Formula; Space group; System; Method; Remark; Computed band-gap energy [eV]
SnSiGe2O8; No. 10; -; HSE06@PBE; -; 3.21
Sn2CGe; No. 156; P = 8 GPa; LDA; -; 0.00
TaNb7C4N4; No. 5; biaxially strained by +1.6% in the (001) plane; r²SCAN; -; 0.00
SnGeRhVSe6; -; two-dimensional (2D) nanosheet; PBEsol; -; 0.33
BiAlPAs; No. 156; -; TPSS; -; 0.00
barium mercury zinc oxide Ba2HgZnO4; No. 123; biaxially strained by -2% in the (001) plane; PBE+D3; -; 0.00
NaMgF3 (sodium magnesium fluoride); No. 62; uniaxial [100] strain of +1.5%; HSE03; -; 8.91
VSiC2; No. 156; biaxially strained by +1.6% in the (0001) plane; PBE; -; 0.00
aluminum zirconium oxide Al2Zr2O7; No. 12; P = 8 GPa; r²SCAN; -; 3.97
PbZr3O4F6; No. 225; P = 12 GPa; PBEsol; -; 2.55
ZrAlPb2 intermetallic; No. 51; -; PBE; -; 0.00
In2Te3 (indium(III) telluride); -; two-dimensional (2D) nanosheet; LDA; -; 0.00
lead niobium oxide Pb4Nb2O9; No. 164; -; HSE06@PBE; -; 3.48
AgFeC2O6; R-3; -3% uniaxial strain along [0001]; PBE0; not the ground state; 2.98
HfZrO4 (HZO); No. 115; -; rev-vdW-DF2; -; 4.25
Ga3Al3NP5; No. 8; -; PBE; doubtful: the gap is so narrow that the bands may be crossed or inverted; 0.10